Simulation summary

TiNbRu2 (space group #225), at a pressure of 10 GPa | DFT (PBE) | min. optical phonon freq. at Γ (imag. as negative) 189.5 1/cm
GaS, two-dimensional crystal, biaxial in-plane strain ε = +1.2% | PET-OMat-S (machine-learned potential) | min. optical phonon freq. at Γ (imag. as negative) 68.29 1/cm
Li2PbTa2O7 (space group #139) | DFT (PBEsol) | min. optical phonon freq. at Γ (imag. as negative) -49.84 1/cm
ScCuOSe (space group Pmm2), on the lattice of ScCuOTe | MACE-MPA-0 (machine-learned potential) (remark: doubtful: it relaxed to a cell whose proportions differ from the given one's by over 8%) | min. optical phonon freq. at Γ (imag. as negative) 71.55 1/cm
ZrTi4Nb3N8 (space group #160) | PET-OMAD-S (machine-learned potential) | min. optical phonon freq. at Γ (imag. as negative) 76.40 1/cm
SrAuSi3 (space group #107), under biaxial strain of +2.25% in the (001) plane, other dimensions fixed | PET-OMAD-S (machine-learned potential) | min. optical phonon freq. at Γ (imag. as negative) 90.25 1/cm
ordered Mg0.5Zn0.5Se (space group #160) | PBE+D4 (remark: doubtful) | min. optical phonon freq. at Γ (imag. as negative) 40.66 1/cm
Pb3SnTi2O9 (space group Cmmm) | SevenNet-0+D3(BJ) (machine-learned potential) | min. optical phonon freq. at Γ (imag. as negative) -176.6 1/cm
CoAg2Al (space group #166) | EAM (force field) | min. optical phonon freq. at Γ (imag. as negative) 60.49 1/cm
AgGeF6 (space group #2) | PET-MAD-S 1.6 (machine-learned potential) | min. optical phonon freq. at Γ (imag. as negative) 90.53 1/cm
SrBiSbO6 (space group #149) | DFT (PBEsol) | min. optical phonon freq. at Γ (imag. as negative) 106.5 1/cm | mean electronic dielectric constant ε∞ 4.007 | n∞ (orientational average) 2.002
corundum-type Rh2O3, biaxially strained by +1% in the (0001) plane | DFT (PBEsol) | min. optical phonon freq. at Γ (imag. as negative) 196.9 1/cm
ScFeRh (space group #74) | PET-OMat-S (machine-learned potential) | min. optical phonon freq. at Γ (imag. as negative) 107.6 1/cm
In3AlO6 (space group R3) | DFT (PBEsol) | min. optical phonon freq. at Γ (imag. as negative) 133.1 1/cm | mean electronic dielectric constant ε∞ 4.590 | n∞ (orientational average) 2.142
CoMn3Te4 (space group #164) | PET-OMat-S (machine-learned potential) (remark: not the ground state) | min. optical phonon freq. at Γ (imag. as negative) 60.68 1/cm
Ti2N2O (space group #36) | SevenNet-0+D3(BJ) (machine-learned potential) | min. optical phonon freq. at Γ (imag. as negative) 127.2 1/cm
KMgAs (space group P4/nmm) | PET-OMAD-S (machine-learned potential) | min. optical phonon freq. at Γ (imag. as negative) 98.57 1/cm
FeCo2Ni (space group I4/mmm) | EAM (force field) | min. optical phonon freq. at Γ (imag. as negative) 193.3 1/cm
LiAuGa2 (space group Fm-3m) | DFT (LDA) | min. optical phonon freq. at Γ (imag. as negative) 125.1 1/cm
ordered LiCd0.5Zn0.5F3 (space group #146) | SevenNet-l3i5 (machine-learned potential) | min. optical phonon freq. at Γ (imag. as negative) 110.1 1/cm
ordered PbTe0.25Se0.75 (space group #221), -1.2% axial strain in the [111] direction | DFT (PBE) | min. optical phonon freq. at Γ (imag. as negative) -28.94 1/cm
Pb3ZrSn2O9 (space group #65) | SevenNet-0 (machine-learned potential) | min. optical phonon freq. at Γ (imag. as negative) -137.7 1/cm
NbNiSi4 (space group #166) | PET-OMat-S (machine-learned potential) | min. optical phonon freq. at Γ (imag. as negative) 133.3 1/cm
YGa3N4 (space group #156) | PET-OMat-S (machine-learned potential) | min. optical phonon freq. at Γ (imag. as negative) 62.59 1/cm